amorphous InGaZnO₄ quenched at 3 K/ps, O atom (bonded to 1 In, 2 Ga and 1 Zn; 3.95 Å from the defect) at an O vacancy (charge 0; the missing O was bonded to 2 Ga and 2 Zn; nearest metals Ga at 1.5 Å, Zn at 1.8 Å, Zn at 1.9 Å, Ga at 2.4 Å and Zn at 3.5 Å)
functional: HSE06 on r2SCAN geometries
remark: such values missed their lab check; a learned potential made the glass
quadrupole coupling C_Q of ¹⁷O: -3.43 MHz